First-principles data

## monoclinic Cl4 H2 Ni5 O16 Se6 (space group C2/c)
r²SCAN+U results
mean Bader basin volume V_Bader of Ni: 9.2 Å^3
mean Bader basin volume V_Bader of H: 1.8 Å^3
mean Bader basin volume V_Bader of Se: 16.5 Å^3
mean Bader basin volume V_Bader of Cl: 29.0 Å^3
mean Bader basin volume V_Bader of O: 14.2 Å^3